Calculated properties

We ran DFT (r2SCAN) on ScHfAl (P4/nmm, no. 129) (fixed ScHfSn cell) and found that its mean density of states in a window of roughly ±0.2 eV centred on E<sub>F</sub> is 0.861 states/eV per atom, its Drude ħω_p (rms average over x, y and z) is 2.757 eV, its intraband plasma energy for polarisation parallel to the basal plane is 3.060 eV, its bare c-axis plasma frequency ω<sub>p</sub>,c is 2.020 eV, its orientationally averaged ρλ figure of merit is 19.12 10⁻¹⁶ Ω m² and its in-plane ρλ product is 16.14 10⁻¹⁶ Ω m².
We ran DFT (r2SCAN) on BaCdSn (Imm2) and found that its mean density of states in a window of roughly ±0.2 eV centred on E<sub>F</sub> is 0.179 states/eV per atom.
When PtAu<sub>5</sub> (Cmmm, no. 65) (-2.4% (100) biaxial strain) is calculated with rMS-RPBEl, the mean density of states in a window of roughly ±0.2 eV centred on E<sub>F</sub> is 0.292 states/eV per atom, the strain-induced change in total energy is 9.914 meV per atom and the direction-averaged in-plane stress σ<sub>ip</sub> (positive for tension) is -4.559 GPa.
When SrMnCoP<sub>2</sub> (I-4m2, no. 119) is calculated with DFT-LDA, the mean density of states in a window of roughly ±0.2 eV centred on E<sub>F</sub> is 0.498 states/eV per atom.
When monoclinic F2K3N4Rb (Cm) (pressure: 10 GPa) is calculated with AM05, the mean density of states in a window of roughly ±0.2 eV centred on E<sub>F</sub> is 0.366 states/eV per atom.
When Sc<sub>2</sub>RuIr (P4/mmm, no. 123) (fixed Sc<sub>2</sub>RuNi cell) is calculated with hybrid DFT (HSE06) (remark: doubtful), the mean density of states in a window of roughly ±0.2 eV centred on E<sub>F</sub> is 0.312 states/eV per atom.
We ran hybrid DFT (HSE06) on Rh<sub>3</sub>Cd<sub>2</sub>Sb (P-3m1, no. 164) and found that its mean density of states in a window of roughly ±0.2 eV centred on E<sub>F</sub> is 0.444 states/eV per atom.
When Zr3Co (Cmcm) (+1.5% shear strain between [010] and [001]) is calculated with hybrid DFT (HSE06), the mean density of states in a window of roughly ±0.2 eV centred on E<sub>F</sub> is 0.878 states/eV per atom, the strain-induced change in total energy is 0.785 meV per atom and the σ<sub>shear</sub> is 0.825 GPa.